{"compound": "CaLa(PO4)F2", "space_group": "#9", "method": "HSE06 hybrid DFT", "position of the strongest Raman peak (HSE06) [cm⁻¹]": 964, "HSE06 differential Raman cross section per unit volume of the most intense peak above 50 cm⁻¹ [10⁻⁹ per cm and steradian]": 21.2, "total Raman dS/dΩ (HSE06, non-LO modes with ω > 50 cm⁻¹) [10⁻⁹ per cm and steradian]": 132.9, "area of the most intense Raman band as a percentage of the total spectral area (HSE06) [%]": 16, "maximum phonon frequency ω_max at Γ (HSE06, no NAC) [cm⁻¹]": 1092}